According to ωB97X-D3(BJ), the transition state for gas-phase ligand exchange between NbBr5 and SiH2I2 to give NbBr4I and SiH2BrI (along the singlet reaction coordinate) has a breaking Nb–Br bond length of 2.71 Å, an order of the breaking niobium-bromine bond from Mayer analysis of 0.62, a breaking Si–I bond length of 2.71 Å, an order of the breaking silicon-iodine bond from Mayer analysis of 0.64, an incipient Nb–I bond distance of 2.81 Å and a forming-bond Nb-I Mayer BO of 0.83.